{"compound": "a-InGaZnO (In:Ga:Zn = 1:3:2)", "system": "hydroxyl's O at interstitial H (charge -1; with two electrons trapped on metals)", "method": "LAK ΔSCF on r²SCAN geometries", "remark": "a learned potential made the glass; some sites may ionize in a larger cell; some sites include a lasting rearrangement of the glass; most sites are probably less stable than at charge +1", "dispersion (1 s.d.) of oxygen 1s core-level shifts among 21 sites [eV]": 0.46}
{"compound": "a-InGaZnO (In:Ga:Zn = 1:2:1)", "system": "O atom (bonded to 1 In, 1 Ga and 1 Zn at 1.87 to 2.03 Å), defect-free quenched configuration #3", "method": "LAK on r²SCAN geometries", "remark": "such values missed their lab check; a learned potential made the glass", "C_Q(¹⁷O) [MHz]": 4.25}
{"compound": "amorphous SiO2 with 4.1 OH per 100 Å² of surface", "system": "(cyclopentadienyl)tris(dimethylamido)hafnium adsorbed on a full inhibitor layer of pivalic acid (bound by tBuCOOH + OH* → C5H9O2* + H2O; 2.8 per nm²), 1.45 nm² supercell", "method": "transition-state theory on optB88-vdW//r²SCAN+rVV10", "remark": "not checked against measurements; one patch of a glass that a learned potential made; the slab has a lower form; with estimated vibrations", "Arrhenius E_des for intact molecular desorption at 250 °C [eV]": 1.16, "lg(k_des/s⁻¹), molecular desorption, T = 150 °C": 5.2, "lg(k_des/s⁻¹), molecular desorption, T = 250 °C": 7.9, "lg(k_des/s⁻¹), molecular desorption, T = 350 °C": 9.7}
{"compound": "Ru(0001) slab with a single Cl-for-Ru substitution at 2.1 Å depth", "method": "RPBE on rescaled rev-vdW-DF2 geometries", "remark": "the same calculation in rev-vdW-DF2 missed its lab check on pure metals", "E_f(Cl_Ru) vs. HCl(g) − 0.5 H2(g) and solid Ru [eV]": 4.85, "energy of segregation from the corresponding site 4.2 Å deep to this site (negative if favorable) [eV]": 0.02}
{"compound": "amorphous In-Ga-Zn oxide (In:Ga:Zn = 3:1:2)", "system": "H atom (of a hydroxyl; nearest O at 0.967 and 2.26 Å; its O has Zn at 2.01 Å (which has 6 O), In at 2.18 Å (5 O), In at 2.36 Å (6 O)) at interstitial H (charge +1; as a hydroxyl; nearest metals Zn at 2.4 Å, In at 2.5 Å, Ga at 2.6 Å, Ga at 2.9 Å and In at 2.9 Å)", "method": "HSE06 on r²SCAN geometries", "remark": "such values missed their lab check, which had only other elements; a learned potential made the glass; includes a lasting rearrangement of the glass", "C_Q(²H) [MHz]": 0.300, "electric-field-gradient (EFG) asymmetry η": 0.05}
{"compound": "zirconium disilicide", "space_group": "Cmcm, No. 63", "system": "silicon atoms randomly occupying zirconium lattice sites, defect-to-lattice-site ratio 2.9:100, corresponding to 9% of the zirconium positions", "method": "GGA-PBEsol", "remark": "many defects may have changed form on relaxing", "r.m.s. atomic displacement √⟨u²⟩ relative to the lattice sites [Å]": 0.12, "largest principal strain against the perfect crystal at equal volume (in any cell, uncertain by up to 2 points) [%]": 0.7}
{"compound": "nickel monosilicide", "space_group": "Pnma, No. 62", "system": "chlorine trapped by the nickel vacancy, Cl with 5 Ni and 1 Si neighbors, one Si leaving its site to form the antisite Si_Ni", "method": "RPBE on rescaled r²SCAN geometries", "remark": "not checked against measurements; the small cell strains the interstitial, raising its energy", "vacancy trapping energy of interstitial chlorine neglecting zero-point energy (positive when trapping is favorable) [eV]": 1.79, "trapping energy of interstitial chlorine at the vacancy (positive if trapping is favourable, including r2SCAN zero-point energy) [eV]": 1.78}
{"compound": "a free-standing (010) film of 6 cation layers cut from monoclinic (P21/c) Hf0.5Zr0.5O2", "system": "Hf and Zr in alternate planes, with 2 NH3 taken up on each face per 27 Å² cell", "method": "r²SCAN+rVV10", "remark": "not checked against measurements; sensitive to the arrangement of H; the k-mesh can miss a band edge", "electron affinity (E_vac − bulk EC), higher-E_vac face [eV]": 0.54, "electron affinity χ of the lower-E_vac face, referenced to the bulk conduction band minimum [eV]": 0.46}
{"compound": "gaseous WCp2H⁺", "system": "triplet, cation of: bis(cyclopentadienyl)hydridotungsten", "method": "B2GP-PLYP-D3(BJ)//ωB97X-D3(BJ)", "remark": "the singlet is spin-contaminated, so the true gap is probably about twice this", "ΔE(triplet → singlet) excluding zero-point energy [eV]": 0.26}
{"compound": "a-InGaZnO (In:Ga:Zn = 2:1:1)", "system": "O atom (bonded to 1 In, 1 Ga and 2 Zn at 1.92 to 2.11 Å), defect-free quenched configuration #1", "method": "LAK on r²SCAN geometries", "remark": "such values missed their lab check; a learned potential made the glass", "C_Q(¹⁷O) [MHz]": 2.68}
{"compound": "pristine AlN(10-10)", "system": "surface Al atom (bonded to 3 N, and to O of the adsorbate; level with the adsorbate-free surface's top heavy atom) beside intact adsorbed MoO2Cl2, adsorbed at an areal density of 1.08/nm²", "method": "HSE06 ΔSCF on r²SCAN+rVV10 geometries", "remark": "its lab check passed, but had no case like this; partly dissociated, with a bond stretched by over 18%; at best metastable, as a reacted form is lower", "Al 2p3/2 relative binding energy (substrate line set to zero) [eV]": 0.35}
{"compound": "Ge(100)-(2×1), with one H on each dimer atom", "system": "ordered monolayer of the alkene C13H26 (Ge-H* + R-CH=CH2 → Ge-CH2CH2R*, R = undecyl), 3.13 molecules per nm², 1 per cell", "method": "rev-vdW-DF2", "gauche defect count of the molecular tails [per cell]": 0, "average number of molecule–surface bonds [per molecule]": 1, "distance from the adsorbed molecule's C to the surface Ge it is bonded to [Å]": 2.00}
{"compound": "Langmuir–Hinshelwood step AlF(a) + H(a) → Al(a) + HF(a) on the (321) face of Mo", "method": "RPBE//rev-vdW-DF2", "energy barrier measured from the isolated adsorbed reactants [eV]": 2.15}
{"compound": "m-hafnia", "system": "Ta interstitial defect, spin state with total moment 0 μB for defect charge +3 and 1 μB for defect charge +2", "method": "r²SCAN", "remark": "the spin is unsure; a lower electronic state was found; such barriers missed their lab check, and real ones can be far lower", "non-radiative electron-capture barrier by Marcus theory, starting from charge state +3 [eV]": 0.35}
{"compound": "amorphous InGaZnO4 (cooled at 3 K/ps)", "system": "In atom (bonded to 4 O; to 5 O without the defect; 2.42 Å from the defect) at an O vacancy (charge 0; the missing O was bonded to 1 In, 1 Ga and 2 Zn; nearest metals Zn at 1.7 Å, Ga at 1.8 Å, Zn at 2.3 Å, In at 2.4 Å and Zn at 2.9 Å)", "method": "r²SCAN", "remark": "such values missed their lab check, which had only other elements; a learned potential made the glass; the sign means little, as η is near 1", "C_Q (e²qQ/h) of ¹¹⁵In [MHz]": 212, "electric-field-gradient (EFG) asymmetry η": 0.97}
{"compound": "gaseous InMe(hfac)⁺", "system": "singlet, cation of: (hexafluoroacetylacetonato)(methyl)indium", "method": "ωB97X-D3(BJ)", "In–C distance (center to ligand) [Å]": 2.084, "In–O distance (center to ligand) [Å]": 2.050, "minimum C-In-O angle [°]": 136, "largest C–In–O bond angle [°]": 137, "O–In–O valence angle [°]": 88}